DFT results

* ZnMg₅Ge₃O₁₂ (P1): r²SCAN ε∞ (isotropic average) 2.748, n_avg (long-wavelength limit, mean over directions) 1.658
* Zn₃PbSSe₃ (Pmm2): GGA-PBEsol ε∞ (isotropic average) 8.049, n_avg (long-wavelength limit, mean over directions) 2.837
* BaSr2CaSb2O (I4mm): GGA-PBEsol (remark: doubtful: two programs disagree under PBEsol) ε∞ (isotropic average) 9.130, n_avg (long-wavelength limit, mean over directions) 3.022
* Mg₂Ge₃O₈ (C2/m): AK13 ε∞ (isotropic average) 3.036, n_avg (long-wavelength limit, mean over directions) 1.742
* KRbGeF₆ (P3m1): GGA-PBEsol ε∞ (isotropic average) 2.125, n_avg (long-wavelength limit, mean over directions) 1.458, linear birefringence (e-ray index minus o-ray index) -0.016
* ZnSrOTe (P6₃mc): N12 ε∞ (isotropic average) 5.935, n_avg (long-wavelength limit, mean over directions) 2.436
* ordered Cs₀.₇₅K₀.₂₅NaSe₀.₅Te₀.₅ (I4mm): GGA-PBEsol ε∞ (isotropic average) 4.344, n_avg (long-wavelength limit, mean over directions) 2.084
* ordered HgSi₀.₅Ge₀.₅O₃ (R3̄): GGA-PBEsol (remark: doubtful) ε∞ (isotropic average) 5.905, n_avg (long-wavelength limit, mean over directions) 2.430
* ordered AlSb₀.₇₅P₀.₂₅ (P4̄3m): GGA-PBEsol (remark: doubtful) ε∞ (isotropic average) 11.35, n_avg (long-wavelength limit, mean over directions) 3.369
* ordered AlP₀.₄As₀.₂Sb₀.₄ (R3m): GAM (remark: doubtful) ε∞ (isotropic average) 9.483, n_avg (long-wavelength limit, mean over directions) 3.079
* In₂Mg₄AsPN₈ (Pm): GGA-PBEsol ε∞ (isotropic average) 5.266, n_avg (long-wavelength limit, mean over directions) 2.295
* Al5As3Sb2 (Imm2): GGA-PBEsol (remark: doubtful) ε∞ (isotropic average) 10.84, n_avg (long-wavelength limit, mean over directions) 3.293
* barium palladium selenide (Ba₂PdSe) (R3̄m): GGA-PBEsol (remark: doubtful) ε∞ (isotropic average) 9.290, n_avg (long-wavelength limit, mean over directions) 3.048
* BeZn3S2Se2 (R3m): SG4 ε∞ (isotropic average) 6.434, n_avg (long-wavelength limit, mean over directions) 2.537
* rhombohedral UCaO₄: LDA ε∞ (isotropic average) 6.236, n_avg (long-wavelength limit, mean over directions) 2.497, linear birefringence (e-ray index minus o-ray index) -0.343
* ScIn2Al2N5 (Cm): GGA-PBEsol ε∞ (isotropic average) 6.300, n_avg (long-wavelength limit, mean over directions) 2.510